Relaxed structures from a DFT study of interstitial H at the (101) twin boundary in monoclinic HfO2

They can include metastable forms and reference structures, such as a clean host or a free molecule. Learned potentials proposed many of the starting structures, and made any amorphous part.

A periodic cell (HHf80O160, charge +1), relaxed in r2SCAN:
241
Lattice="5.1817 7.9432 0 -5.1817 7.9432 0 0 0 33.8204" pbc="T T T"
Hf -2.742 8.012 0.146
Hf 2.439 8.012 0.147
O -3.866 6.047 0.213
O 1.316 6.047 0.213
O -1.071 9.191 0.331
O 4.111 9.19 0.331
O -1.624 6.935 1.524
O 3.557 6.935 1.524
O 1.221 3.872 1.591
Hf -0.216 5.493 1.648
O 1.222 11.816 1.591
Hf -0.217 13.437 1.647
Hf 0.172 2.048 1.76
Hf 0.172 9.992 1.759
O -1.397 3.747 1.854
O -3.643 8.457 1.934
O 1.538 8.458 1.935
O -1.397 11.69 1.853
O 1.246 5.918 3.184
O -1.02 9.005 3.158
O 4.161 9.004 3.158
O 1.247 13.861 3.183
Hf -2.392 7.519 3.375
Hf 2.788 7.518 3.376
Hf 2.358 4.089 3.466
Hf 2.359 12.033 3.465
O 0.946 2.627 3.707
O -1.279 5.705 3.686
O 0.947 10.571 3.707
O -1.279 13.648 3.685
O -1.673 3.067 4.834
O -1.674 11.011 4.834
O -3.884 7.961 4.86
O 1.297 7.959 4.863
Hf -0.242 1.637 5.039
Hf -0.242 9.582 5.039
Hf 0.197 14.084 5.148
Hf 0.195 6.14 5.153
O 1.658 4.743 5.386
O -1.357 7.755 5.354
O 3.824 7.753 5.354
O 1.66 12.688 5.385
O 1.242 2.074 6.55
O -0.916 5.075 6.53
O 1.244 10.017 6.549
O -0.919 13.02 6.525
Hf -2.388 3.688 6.729
Hf -2.393 11.631 6.731
Hf -2.832 8.199 6.829
Hf 2.348 8.197 6.83
O -1.281 9.81 7.038
O 3.902 9.805 7.042
O -4.306 6.817 7.077
O 0.88 6.809 7.082
O 1.311 4.122 8.239
O -1.711 7.123 8.192
O 3.454 7.117 8.201
O 1.313 12.076 8.229
Hf -0.234 5.733 8.42
Hf -0.245 13.684 8.406
Hf 0.2 2.302 8.514
Hf 0.203 10.256 8.505
O -1.352 3.904 8.735
O -1.353 11.856 8.736
O -3.503 8.867 8.76
O 1.673 8.864 8.76
O -3.925 6.185 9.906
O 1.248 6.165 9.938
O -0.904 9.179 9.875
O 4.27 9.161 9.891
Hf -2.361 7.8 10.078
Hf 2.777 7.791 10.094
Hf -2.832 4.349 10.193
Hf 2.353 4.346 10.209
O 0.876 2.965 10.448
O -1.28 5.963 10.409
O 0.886 10.903 10.431
O -1.267 13.914 10.416
O -1.72 3.303 11.579
O -3.854 8.232 11.588
O 1.312 8.236 11.614
O -1.706 11.236 11.596
Hf -0.266 1.908 11.779
Hf -0.239 9.844 11.779
Hf 0.272 14.4 11.808
Hf 0.196 6.406 11.904
O -1.338 8.015 12.093
O 3.829 8.001 12.116
O 1.577 12.906 12.125
O 1.644 4.972 12.15
H 3.313 6.101 12.918
O -0.999 5.419 13.248
O -1.147 13.457 13.189
O 1.22 2.304 13.267
O 1.209 10.299 13.284
Hf -2.416 3.969 13.486
Hf -2.504 11.756 13.506
Hf -2.831 8.42 13.579
Hf 2.321 8.513 13.588
O -1.312 2.133 13.774
O -4.23 6.948 13.775
O 0.998 6.969 13.803
O -1.311 10.024 13.786
O -1.598 7.511 15.026
O 3.594 7.532 15.022
O 1.315 4.256 15.107
O 1.316 12.27 15.085
Hf -0.222 5.986 15.196
Hf -0.202 13.96 15.242
Hf 0.128 2.517 15.341
Hf 0.159 10.506 15.31
O -1.291 12.138 15.288
O -1.292 4.169 15.37
O -3.619 9.035 15.421
O 1.557 9.054 15.445
O -4.163 6.801 16.636
O 1.03 6.774 16.617
O 3.802 9.932 16.75
O -1.38 9.96 16.725
Hf -2.488 7.987 16.822
Hf 2.684 7.967 16.82
Hf -2.491 4.018 17.087
O -1.37 5.978 17.123
O 3.825 5.953 17.12
Hf -2.495 11.951 17.06
O 1.02 2.812 17.245
O 1.005 10.799 17.229
O 1.571 5.07 18.428
O 1.579 13.032 18.441
O 3.924 8.136 18.499
O -1.252 8.156 18.492
Hf 0.172 6.523 18.576
Hf 0.174 14.468 18.605
Hf -0.215 2.021 18.7
O 1.364 8.266 18.736
Hf -0.213 9.981 18.689
O -1.582 3.559 18.843
O -3.817 8.265 18.755
O -1.589 11.501 18.832
O 0.984 3.004 20.067
O -1.295 6.102 20.085
O 3.885 6.095 20.09
O 0.988 10.953 20.062
Hf -2.832 4.505 20.314
Hf 2.347 4.498 20.304
Hf -2.396 7.938 20.4
Hf 2.776 7.931 20.399
O -3.954 6.315 20.593
O 1.23 6.311 20.581
O -0.983 9.395 20.612
O 4.197 9.386 20.618
O -3.558 8.947 21.741
O 1.619 8.946 21.738
O -1.339 4.056 21.764
O -1.341 11.998 21.763
Hf 0.199 2.439 21.976
Hf 0.198 10.384 21.974
Hf -0.238 5.88 22.083
Hf -0.243 13.822 22.088
O 1.315 4.262 22.257
O -1.707 7.272 22.291
O 3.47 7.27 22.291
O 1.315 12.205 22.258
O -4.302 6.937 23.434
O 0.881 6.936 23.432
O -1.288 1.999 23.453
O -1.287 9.942 23.453
Hf -2.837 8.33 23.663
Hf 2.344 8.331 23.663
Hf -2.392 3.822 23.766
Hf -2.393 11.764 23.765
O 1.235 2.207 23.944
O 1.236 10.15 23.943
O -0.913 5.2 23.985
O -0.914 13.141 23.987
O 1.673 4.895 25.106
O -1.355 7.884 25.135
O 3.826 7.884 25.135
O 1.673 12.839 25.107
Hf 0.196 6.278 25.349
Hf -0.245 1.769 25.442
Hf -0.245 9.713 25.441
Hf 0.197 14.222 25.351
O -3.874 8.104 25.638
O 1.308 8.104 25.637
O -1.726 3.149 25.668
O -1.727 11.091 25.668
O 0.868 2.846 26.788
O -1.285 5.838 26.828
O 0.868 10.789 26.788
O -1.285 13.781 26.829
Hf 2.343 4.226 27.025
Hf 2.343 12.169 27.026
Hf -2.393 7.661 27.127
Hf 2.788 7.66 27.127
O -3.944 6.047 27.319
O 1.238 6.047 27.319
O -0.924 9.05 27.341
O 4.258 9.05 27.341
O -1.363 3.783 28.514
O -3.524 8.718 28.483
O 1.657 8.718 28.483
O -1.363 11.726 28.514
Hf 0.191 2.168 28.706
Hf 0.191 10.111 28.706
Hf -0.247 5.608 28.817
Hf -0.247 13.551 28.817
O 1.292 3.99 29.007
O -1.675 7.04 29.034
O 3.506 7.04 29.034
O 1.293 11.933 29.007
O -4.243 6.599 30.159
O 0.939 6.599 30.159
O -1.281 9.676 30.184
O 3.901 9.676 30.184
Hf -2.828 8.059 30.39
Hf 2.353 8.059 30.39
Hf -2.397 11.488 30.479
Hf 2.785 11.488 30.48
O 1.244 1.948 30.685
O -1.028 5.035 30.71
O 1.244 9.891 30.685
O -1.029 12.978 30.71
O 1.535 4.487 31.933
O 1.535 12.43 31.933
O -1.405 7.72 32.021
O 3.777 7.72 32.021
Hf 0.167 6.02 32.096
Hf 0.167 13.963 32.096
Hf -0.221 1.521 32.208
Hf -0.221 9.464 32.208
O -1.626 2.963 32.341
O -3.967 7.844 32.274
O 1.215 7.844 32.274
O -1.626 10.906 32.341
O -1.07 5.215 33.537
O -1.07 13.158 33.537
O 1.317 2.071 33.655
Hf 2.439 4.038 33.709
O 1.317 10.015 33.655
Hf 2.44 11.982 33.709

A periodic cell (HHf80O160, charge +1), relaxed in r2SCAN:
241
Lattice="5.1817 7.9432 0 -5.1817 7.9432 0 0 0 33.8204" pbc="T T T"
O -3.915 6.033 0.216
O 1.266 6.033 0.216
Hf -2.794 7.999 0.157
Hf 2.388 7.999 0.157
O -1.122 9.178 0.335
O 4.06 9.178 0.335
O -1.674 6.924 1.527
O 3.507 6.924 1.528
O 1.168 3.861 1.596
O 1.168 11.805 1.596
Hf -0.268 5.482 1.659
Hf -0.268 13.425 1.659
Hf 0.12 2.038 1.77
Hf 0.119 9.981 1.77
O -1.451 3.736 1.853
O -3.695 8.447 1.938
O 1.487 8.447 1.938
O -1.451 11.68 1.853
O 1.198 5.908 3.185
O -1.073 8.995 3.161
O 4.109 8.995 3.161
O 1.198 13.851 3.185
Hf -2.442 7.507 3.386
Hf 2.74 7.507 3.386
Hf 2.308 4.077 3.476
Hf 2.308 12.02 3.475
O 0.896 2.616 3.711
O -1.326 5.695 3.686
O 0.896 10.56 3.711
O -1.326 13.638 3.686
O -1.719 3.058 4.835
O -1.719 11.002 4.836
O -3.932 7.951 4.862
O 1.249 7.951 4.862
Hf -0.29 1.626 5.049
Hf -0.29 9.57 5.049
Hf 0.149 6.13 5.159
Hf 0.148 14.073 5.16
O 1.614 4.736 5.388
O -1.405 7.744 5.356
O 3.776 7.744 5.356
O 1.614 12.679 5.387
O -0.964 5.068 6.528
O -0.964 13.011 6.529
O 1.196 2.065 6.551
O 1.197 10.008 6.551
Hf -2.434 11.623 6.739
Hf 2.748 11.622 6.737
Hf -2.88 8.188 6.84
Hf 2.303 8.188 6.841
O -1.326 9.799 7.041
O 3.856 9.799 7.041
O -4.354 6.807 7.081
O 0.828 6.807 7.081
O 1.269 4.122 8.233
O -1.767 7.11 8.2
O 3.414 7.108 8.202
O 1.269 12.066 8.232
Hf -0.283 5.731 8.423
Hf -0.284 13.675 8.426
Hf 0.158 2.298 8.515
Hf 0.157 10.24 8.516
O -1.394 3.902 8.734
O -1.394 11.846 8.736
O -3.548 8.857 8.763
O 1.634 8.857 8.764
O -3.984 6.169 9.926
O 1.2 6.168 9.926
O -0.95 9.161 9.884
O 4.235 9.157 9.884
Hf -2.43 7.784 10.098
Hf 2.752 7.783 10.101
Hf 2.308 4.348 10.205
Hf 2.305 12.295 10.196
O 0.847 2.952 10.437
O -1.323 5.962 10.413
O 3.858 5.959 10.42
O 0.845 10.898 10.434
O -1.745 3.287 11.57
O -3.903 8.216 11.616
O 1.282 8.228 11.613
O -1.741 11.235 11.581
Hf -0.275 1.894 11.78
Hf -0.273 9.845 11.783
Hf 0.165 6.405 11.886
Hf 0.159 14.343 11.899
O 1.588 4.965 12.132
O -1.372 8.022 12.105
O 3.804 8.013 12.107
O 1.58 12.905 12.126
O -1.026 5.423 13.234
O 1.199 2.325 13.279
O 1.193 10.278 13.286
O -1.016 13.354 13.272
Hf -2.433 3.951 13.448
Hf -2.43 11.901 13.471
Hf -2.865 8.456 13.554
Hf 2.316 8.473 13.56
O -1.328 2.108 13.773
O -4.23 6.966 13.816
O 0.957 6.97 13.805
O -1.331 10.062 13.792
O -1.621 7.501 15.034
O 3.554 7.529 15.038
O 1.346 4.281 15.111
O 1.364 12.213 15.147
Hf -0.237 5.99 15.158
Hf -0.256 13.949 15.197
Hf 0.163 2.535 15.266
O -1.251 4.156 15.313
Hf 0.125 10.488 15.295
O -3.634 9.031 15.431
O -1.274 12.113 15.396
O 1.526 9.051 15.45
O 0.942 6.787 16.642
O -4.216 6.802 16.672
O 3.76 9.978 16.731
Hf -2.533 7.956 16.785
Hf 2.612 7.955 16.799
O -1.402 9.906 16.758
Hf -2.431 3.943 16.967
O -1.446 5.885 17.14
O 3.749 5.985 17.137
Hf -2.532 11.931 17.068
O 0.973 2.814 17.234
O 0.957 10.786 17.283
H 0.818 12.098 18.159
O 1.527 5.059 18.433
O 1.361 12.902 18.389
O -1.353 8.084 18.508
O 3.831 8.177 18.492
Hf 0.102 6.475 18.586
Hf 0.05 14.563 18.59
Hf -0.269 2.048 18.692
Hf -0.296 9.889 18.697
O -1.663 3.563 18.843
O 1.266 8.244 18.769
O -3.916 8.293 18.795
O -1.622 11.486 18.845
O 0.916 3.009 20.076
O -1.378 6.053 20.089
O 3.814 6.117 20.089
O 0.922 10.929 20.061
Hf 2.293 4.487 20.304
Hf -2.873 4.455 20.355
Hf -2.473 7.903 20.409
Hf 2.694 7.939 20.412
O -4.008 6.263 20.536
O 1.156 6.29 20.59
O -1.056 9.365 20.616
O 4.127 9.383 20.62
O -3.632 8.918 21.743
O -1.405 4.031 21.781
O 1.545 8.934 21.754
O -1.394 11.994 21.757
Hf 0.139 2.417 21.984
Hf 0.126 10.373 21.978
Hf -0.295 5.862 22.099
Hf -0.304 13.818 22.084
O 1.255 4.243 22.265
O -1.774 7.246 22.293
O 3.404 7.26 22.297
O 1.259 12.188 22.262
O -4.357 6.916 23.428
O 0.819 6.921 23.439
O -1.353 9.928 23.45
O 3.833 9.924 23.463
Hf -2.896 8.315 23.674
Hf 2.282 8.318 23.679
Hf -2.454 3.804 23.788
Hf -2.456 11.755 23.773
O 1.177 2.188 23.947
O 1.171 10.139 23.949
O -0.969 5.179 23.995
O -0.972 13.131 23.979
O 1.615 4.883 25.111
O -1.414 7.872 25.137
O 3.768 7.869 25.14
O 1.611 12.823 25.114
Hf 0.137 6.265 25.362
Hf 0.135 14.207 25.356
Hf -0.302 1.755 25.453
Hf -0.305 9.702 25.453
O -3.933 8.084 25.636
O 1.25 8.09 25.641
O -1.788 3.131 25.679
O -1.785 11.08 25.669
O 0.813 2.832 26.791
O -1.344 5.824 26.832
O 0.811 10.776 26.793
O -1.342 13.766 26.83
Hf 2.287 4.214 27.037
Hf 2.285 12.158 27.042
Hf -2.452 7.648 27.138
Hf 2.731 7.647 27.139
O 1.181 6.033 27.322
O -0.98 9.036 27.345
O 4.205 9.034 27.346
O 1.18 13.978 27.323
O -1.418 3.771 28.519
O -3.581 8.705 28.486
O 1.601 8.705 28.487
O -1.418 11.714 28.517
Hf 0.136 2.156 28.717
Hf 0.136 10.099 28.717
Hf -0.302 5.597 28.829
Hf -0.302 13.541 28.829
O 1.238 3.977 29.01
O -1.733 7.027 29.038
O 3.448 7.026 29.038
O 1.238 11.92 29.011
O -4.295 6.588 30.163
O 0.887 6.588 30.163
O -1.337 9.664 30.186
O 3.845 9.663 30.187
Hf -2.881 8.049 30.402
Hf 2.3 8.049 30.402
Hf -2.451 11.477 30.491
Hf 2.731 11.477 30.492
O 1.19 1.936 30.688
O -1.079 5.022 30.715
O 1.19 9.879 30.689
O -1.079 12.965 30.714
O 1.483 4.475 31.937
O 1.484 12.418 31.937
O -1.455 7.708 32.021
O 3.727 7.707 32.021
Hf 0.116 6.008 32.108
Hf 0.116 13.952 32.107
Hf -0.272 1.51 32.22
Hf -0.272 9.454 32.22
O -1.679 2.952 32.345
O -4.017 7.832 32.279
O 1.165 7.832 32.279
O -1.679 10.895 32.345
O -1.121 5.205 33.541
O -1.121 13.148 33.541
O 1.264 2.062 33.657
Hf 2.388 4.029 33.72
O 1.264 10.006 33.657
Hf 2.388 11.972 33.72

A periodic cell (HHf80O160, charge +1), relaxed in r2SCAN:
241
Lattice="5.1817 7.9432 0 -5.1817 7.9432 0 0 0 33.8204" pbc="T T T"
Hf -2.716 7.975 0.117
Hf 2.465 7.975 0.118
O -3.839 6.01 0.185
O 1.342 6.01 0.184
O -1.045 9.155 0.303
O 4.137 9.154 0.303
O -1.598 6.899 1.495
O 3.583 6.899 1.495
O 1.248 3.837 1.562
Hf -0.191 5.458 1.618
O 1.248 11.78 1.562
Hf -0.19 13.401 1.619
Hf 0.198 2.014 1.73
Hf 0.198 9.957 1.731
O -1.371 3.711 1.826
O -1.37 11.655 1.826
O -3.616 8.423 1.906
O 1.566 8.424 1.906
O -0.993 8.969 3.13
O 4.189 8.969 3.129
O 1.273 5.885 3.153
O 1.272 13.828 3.155
Hf -2.367 7.485 3.347
Hf 2.816 7.485 3.348
Hf 2.385 4.056 3.437
Hf 2.384 12 3.437
O 0.971 2.596 3.679
O -1.253 5.672 3.656
O 0.971 10.54 3.679
O -1.253 13.616 3.658
O -1.651 3.032 4.804
O -3.858 7.929 4.833
O 1.325 7.93 4.831
O -1.649 10.977 4.806
Hf -0.216 1.606 5.011
Hf -0.215 9.549 5.011
Hf 0.224 6.11 5.117
Hf 0.221 14.053 5.123
O -1.332 7.723 5.327
O 3.85 7.722 5.328
O 1.69 4.718 5.356
O 1.687 12.659 5.358
O 1.268 2.046 6.521
O -0.888 5.042 6.491
O 1.269 9.983 6.524
O -0.887 12.986 6.501
Hf -2.366 3.657 6.7
Hf -2.363 11.604 6.702
Hf -2.807 8.17 6.801
Hf 2.377 8.167 6.806
O 0.898 6.79 7.047
O -1.254 9.778 7.014
O 3.93 9.777 7.012
O -4.284 6.792 7.053
O 1.344 4.105 8.2
O -1.704 7.084 8.168
O 3.478 7.083 8.175
O 1.336 12.038 8.204
Hf -0.213 5.708 8.373
Hf -0.211 13.656 8.39
Hf 0.227 2.287 8.477
Hf 0.225 10.216 8.483
O -1.326 3.88 8.699
O 1.707 8.84 8.741
O -3.471 8.852 8.736
O -1.327 11.824 8.714
O 4.315 9.138 9.848
O -3.915 6.145 9.893
O 1.256 6.142 9.893
O -0.87 9.123 9.861
Hf -2.373 7.766 10.06
Hf 2.825 7.766 10.072
Hf -2.808 4.319 10.167
Hf 2.392 4.344 10.177
O 0.905 2.975 10.413
O -1.263 5.927 10.376
O 0.902 10.882 10.412
O -1.257 13.883 10.388
O -1.685 3.253 11.546
O -3.823 8.208 11.577
O 1.363 8.165 11.614
O -1.701 11.195 11.553
Hf -0.182 1.887 11.739
Hf 0.182 6.353 11.813
Hf -0.207 9.818 11.751
Hf 0.232 14.318 11.869
O -1.297 7.969 12.082
O 3.9 7.997 12.063
O 1.684 12.909 12.094
O 1.687 5.034 12.156
O 1.281 10.257 13.232
O -0.921 13.287 13.212
O 1.272 2.307 13.252
O -0.915 5.342 13.252
Hf -2.385 3.931 13.438
Hf -2.808 8.428 13.536
Hf 2.475 8.513 13.521
Hf -2.369 11.857 13.453
O -1.252 2.077 13.738
O -1.237 10.005 13.747
O -4.187 6.96 13.774
O 0.813 7.116 13.822
H 0.114 7.764 14.041
O 3.569 7.439 14.958
O -1.531 7.467 14.995
O 1.341 4.283 15.072
O 1.354 12.213 15.074
Hf -0.185 13.884 15.16
Hf 0.209 2.488 15.291
Hf -0.237 5.83 15.271
Hf 0.198 10.467 15.287
O -1.268 12.066 15.332
O -1.286 4.063 15.357
O -3.554 9.01 15.401
O 1.613 9.019 15.387
O 1.028 6.741 16.598
O -4.136 6.761 16.593
O 3.87 9.839 16.706
O -1.335 9.893 16.72
Hf -2.459 7.928 16.78
Hf 2.712 7.915 16.781
Hf -2.479 3.926 17.074
O -1.346 5.886 17.096
O 3.843 5.928 17.082
Hf -2.452 11.901 17.06
O 1.046 2.793 17.205
O 1.045 10.708 17.215
O 1.61 5.036 18.409
O 1.599 12.971 18.406
O -1.239 8.078 18.468
O 3.936 8.082 18.478
Hf 0.196 14.418 18.549
Hf 0.208 6.476 18.578
Hf -0.178 1.956 18.663
O -3.8 8.222 18.721
O 1.384 8.216 18.722
Hf -0.193 9.906 18.667
O -1.568 3.478 18.82
O -1.554 11.449 18.821
O 1.01 2.959 20.034
O 1.005 10.9 20.036
O -1.268 6.038 20.061
O 3.915 6.042 20.063
Hf -2.812 4.446 20.287
Hf 2.375 4.449 20.286
Hf -2.38 7.876 20.373
Hf 2.811 7.88 20.373
O -3.925 6.262 20.559
O 1.254 6.265 20.561
O -0.955 9.327 20.586
O 4.237 9.328 20.589
O -1.316 4.002 21.739
O -3.528 8.9 21.712
O 1.654 8.901 21.712
O -1.314 11.945 21.739
Hf 0.226 2.39 21.945
Hf 0.224 10.331 21.945
Hf -0.215 5.827 22.06
Hf -0.214 13.772 22.057
O 1.341 4.214 22.231
O 1.34 12.155 22.23
O -1.688 7.215 22.264
O 3.495 7.216 22.266
O -1.26 1.949 23.427
O -4.278 6.891 23.404
O 0.902 6.891 23.405
O -1.261 9.891 23.427
Hf -2.811 8.282 23.637
Hf 2.371 8.282 23.636
Hf -2.367 3.771 23.739
Hf -2.366 11.716 23.739
O 1.262 2.16 23.915
O 1.262 10.103 23.916
O -0.885 5.148 23.96
O -0.885 13.092 23.959
O 1.702 4.852 25.078
O -1.33 7.837 25.108
O 3.852 7.838 25.108
O 1.702 12.794 25.078
Hf 0.222 6.233 25.322
Hf 0.222 14.175 25.321
Hf -0.218 1.723 25.413
Hf -0.218 9.666 25.414
O -1.702 3.1 25.641
O -3.848 8.058 25.609
O 1.334 8.058 25.609
O -1.702 11.044 25.641
O 0.893 2.803 26.76
O -1.258 5.793 26.802
O 0.893 10.746 26.76
O -1.259 13.736 26.801
Hf 2.37 4.182 26.998
Hf 2.37 12.125 26.998
Hf -2.367 7.616 27.099
Hf 2.815 7.616 27.099
O 1.264 6.003 27.291
O -0.897 9.005 27.314
O 4.285 9.005 27.314
O 1.264 13.946 27.29
O -1.337 3.74 28.487
O -3.497 8.676 28.454
O 1.684 8.676 28.454
O -1.337 11.683 28.487
Hf 0.217 2.126 28.678
Hf 0.217 10.069 28.678
Hf -0.221 5.566 28.789
Hf -0.221 13.509 28.789
O 1.318 3.948 28.979
O -1.649 6.998 29.006
O 3.533 6.998 29.006
O 1.319 11.891 28.979
O -4.216 6.558 30.13
O 0.965 6.558 30.131
O -1.255 9.634 30.156
O 3.927 9.634 30.156
Hf -2.802 8.018 30.362
Hf 2.38 8.019 30.362
Hf -2.371 11.447 30.451
Hf 2.811 11.448 30.451
O -1.003 4.995 30.682
O -3.911 9.851 30.656
O 1.27 9.851 30.656
O -1.003 12.938 30.682
O 1.561 4.447 31.904
O 1.561 12.391 31.904
O -1.379 7.68 31.994
O 3.803 7.68 31.993
Hf 0.193 5.981 32.068
Hf 0.193 13.925 32.068
Hf -0.195 1.482 32.179
O -3.94 7.805 32.245
O 1.241 7.806 32.245
Hf -0.194 9.425 32.179
O -1.6 2.924 32.312
O -1.6 10.868 32.312
O -1.044 5.177 33.508
O -1.043 13.12 33.508
O -3.839 9.977 33.626
O 1.343 9.978 33.626
Hf 2.466 4 33.679
Hf 2.466 11.944 33.679

A periodic cell (HHf80O160, charge +1), relaxed in r2SCAN:
241
Lattice="5.1817 7.9432 0 -5.1817 7.9432 0 0 0 33.8204" pbc="T T T"
Hf -2.728 7.968 0.135
Hf 2.454 7.968 0.135
O -3.851 6.002 0.193
O 1.331 6.002 0.193
O -1.056 9.145 0.311
O 4.126 9.145 0.311
O -1.612 6.892 1.505
O 3.57 6.892 1.505
O 1.231 3.83 1.573
Hf -0.205 5.45 1.635
O 1.231 11.773 1.573
Hf -0.205 13.393 1.635
Hf 0.183 2.006 1.747
Hf 0.183 9.949 1.747
O -1.388 3.705 1.828
O -1.388 11.648 1.828
O -3.63 8.416 1.915
O 1.551 8.416 1.915
O -1.01 8.962 3.137
O 4.171 8.962 3.137
O 1.26 5.876 3.162
O 1.26 13.819 3.162
Hf -2.381 7.474 3.363
Hf 2.801 7.474 3.363
Hf 2.37 4.045 3.452
Hf 2.37 11.988 3.452
O 0.955 2.585 3.688
O -1.265 5.661 3.663
O 0.955 10.529 3.688
O -1.265 13.604 3.663
O -1.661 3.024 4.812
O -3.872 7.918 4.84
O 1.309 7.918 4.84
O -1.661 10.967 4.812
Hf -0.23 1.593 5.025
Hf -0.23 9.536 5.026
Hf 0.208 6.097 5.136
Hf 0.208 14.04 5.136
O -1.346 7.71 5.333
O 3.836 7.71 5.332
O 1.675 4.704 5.364
O 1.675 12.647 5.364
O 1.255 2.031 6.528
O -0.905 5.033 6.505
O 1.255 9.975 6.528
O -0.905 12.976 6.504
Hf -2.376 3.645 6.715
Hf -2.376 11.588 6.714
Hf -2.821 8.154 6.817
Hf 2.36 8.154 6.816
O -1.268 9.764 7.017
O 3.914 9.764 7.017
O -4.297 6.774 7.057
O 0.884 6.775 7.058
O 1.325 4.088 8.208
O -1.712 7.073 8.178
O 3.471 7.074 8.176
O 1.325 12.03 8.209
Hf -0.228 5.697 8.401
Hf -0.226 13.64 8.4
Hf 0.214 2.262 8.491
Hf 0.214 10.206 8.492
O -1.338 3.867 8.711
O -3.491 8.822 8.74
O 1.691 8.823 8.739
O -1.338 11.81 8.71
O -3.928 6.133 9.902
O 1.253 6.135 9.901
O -0.893 9.122 9.859
O 4.288 9.124 9.859
Hf -2.376 7.747 10.077
Hf 2.807 7.748 10.073
Hf 2.361 4.316 10.172
Hf 2.363 12.257 10.179
O 0.901 2.918 10.41
O -1.269 5.924 10.393
O 0.899 10.863 10.412
O -1.269 13.868 10.391
O -1.692 11.196 11.548
O -1.689 3.256 11.554
O -3.848 8.184 11.592
O 1.333 8.185 11.589
Hf -0.22 1.865 11.755
Hf -0.224 9.804 11.754
Hf 0.214 6.366 11.87
Hf 0.215 14.31 11.867
O 1.635 4.926 12.101
O -1.323 7.979 12.083
O 3.862 7.983 12.08
O 1.642 12.877 12.107
O -0.957 5.374 13.236
O 1.248 10.24 13.25
O -0.975 13.324 13.227
O 1.245 2.29 13.258
Hf -2.375 3.926 13.444
Hf -2.385 11.858 13.43
Hf -2.816 8.426 13.539
Hf 2.369 8.425 13.523
O -1.282 2.082 13.759
O -4.186 6.934 13.788
O 1.011 6.929 13.787
O -1.277 10.018 13.753
O -1.577 7.471 15.009
O 3.614 7.484 15.02
O 1.403 4.229 15.101
O 1.39 12.196 15.086
Hf -0.202 13.902 15.149
Hf -0.187 5.961 15.166
Hf 0.213 10.454 15.232
Hf 0.175 2.508 15.256
O -1.216 12.061 15.325
O -1.23 4.137 15.355
O -3.593 9.012 15.424
O 1.597 9.011 15.391
O -4.179 6.75 16.618
O 1.016 6.787 16.636
O -1.357 9.889 16.705
O 3.821 9.906 16.724
Hf -2.496 7.91 16.776
Hf 2.7 7.984 16.762
Hf -2.481 3.963 17.036
Hf -2.422 11.721 16.96
O -1.363 5.929 17.119
O 3.774 5.892 17.15
O 1.016 2.803 17.229
O 1.034 10.711 17.207
H 2.508 5.702 18.072
O 1.742 5.115 18.366
O 1.576 12.972 18.414
O -1.254 8.112 18.472
O 3.916 8.096 18.477
Hf 0.117 6.536 18.561
Hf 0.188 14.425 18.571
Hf -0.22 1.981 18.663
O -3.817 8.232 18.739
Hf -0.178 9.93 18.678
O -1.579 3.518 18.822
O 1.351 8.225 18.769
O -1.59 11.409 18.827
O 0.968 3.026 20.021
O 3.888 6.034 20.064
O -1.3 6.069 20.065
O 0.999 10.906 20.055
Hf 2.398 4.418 20.344
Hf -2.824 4.46 20.283
Hf -2.403 7.905 20.387
Hf 2.792 7.885 20.386
O 1.233 6.219 20.535
O -3.949 6.275 20.569
O -0.958 9.329 20.607
O 4.218 9.338 20.595
O -1.324 4.018 21.74
O -3.542 8.932 21.717
O 1.638 8.893 21.723
O -1.317 11.943 21.759
Hf 0.199 2.406 21.958
Hf 0.219 10.329 21.966
Hf -0.228 5.84 22.064
Hf -0.217 13.781 22.078
O 1.33 12.161 22.241
O 1.34 4.211 22.253
O -1.708 7.221 22.274
O 3.479 7.212 22.27
O -1.274 1.955 23.428
O -4.292 6.904 23.413
O 0.894 6.891 23.41
O -1.27 9.894 23.442
Hf -2.821 8.292 23.654
Hf 2.361 8.282 23.652
Hf -2.379 3.782 23.752
Hf -2.377 11.717 23.771
O 1.247 2.163 23.929
O 1.253 10.102 23.925
O -0.891 5.15 23.964
O -0.892 13.094 23.972
O 1.69 4.854 25.094
O -1.341 7.838 25.116
O 3.842 7.841 25.115
O 1.691 12.801 25.086
Hf 0.21 6.234 25.336
Hf 0.212 14.181 25.341
Hf -0.229 1.728 25.43
Hf -0.227 9.667 25.432
O -1.715 3.103 25.648
O -3.857 8.06 25.619
O 1.323 8.056 25.616
O -1.715 11.042 25.659
O 0.882 2.806 26.771
O -1.269 5.793 26.809
O 0.884 10.747 26.769
O -1.269 13.737 26.811
Hf 2.358 4.185 27.021
Hf 2.36 12.127 27.014
Hf -2.378 7.618 27.116
Hf 2.803 7.618 27.116
O 1.252 6.005 27.302
O -0.902 9.002 27.324
O 4.277 9.004 27.323
O 1.253 13.947 27.3
O -1.347 3.74 28.494
O -3.508 8.677 28.463
O 1.674 8.677 28.463
O -1.346 11.683 28.497
Hf 0.207 2.126 28.695
Hf 0.208 10.07 28.695
Hf -0.231 5.567 28.806
Hf -0.23 13.51 28.806
O 1.309 3.947 28.989
O -1.664 6.995 29.016
O 3.519 6.995 29.016
O 1.309 11.89 28.988
O -4.226 6.559 30.141
O 0.955 6.559 30.141
O -1.266 9.633 30.165
O 3.915 9.634 30.164
Hf -2.812 8.019 30.38
Hf 2.37 8.018 30.379
Hf -2.381 11.447 30.47
Hf 2.801 11.447 30.468
O -1.009 4.99 30.691
O -3.923 9.848 30.666
O 1.259 9.848 30.666
O -1.009 12.933 30.691
O 1.552 4.445 31.914
O 1.552 12.388 31.913
O -1.387 7.676 31.998
O 3.795 7.677 31.997
Hf 0.184 5.978 32.085
Hf 0.184 13.922 32.085
Hf -0.205 1.479 32.197
Hf -0.205 9.422 32.197
O -1.612 2.921 32.323
O -3.949 7.802 32.257
O 1.233 7.802 32.257
O -1.612 10.864 32.324
O -1.056 5.175 33.517
O -1.056 13.118 33.517
O -3.851 9.975 33.635
O 1.33 9.975 33.635
Hf 2.454 3.997 33.698
Hf 2.454 11.941 33.697
